{"formula": "Ba₂YNbO₆", "sg": "No. 225", "case": "(110) face, thickness t = 6.0 Å", "xc": "r2SCAN meta-GGA", "E_vac − E_VBM [eV]": 5.19}
{"formula": "InAl₂Sb₃", "sg": "No. 156", "case": "(112̄0) face, thickness t = 9.0 Å", "xc": "r2SCAN meta-GGA", "E_vac − E_VBM [eV]": 5.01}
{"formula": "InGaS₃", "sg": "No. 8", "case": "(010) face, thickness t = 5.8 Å", "xc": "PBE+D3(BJ)", "E_vac − E_VBM [eV]": 5.96}
{"formula": "HfSiO₄", "sg": "No. 141", "case": "(110) face, thickness t = 6.9 Å", "xc": "DFT (PBEsol)", "E_vac − E_VBM [eV]": 7.74}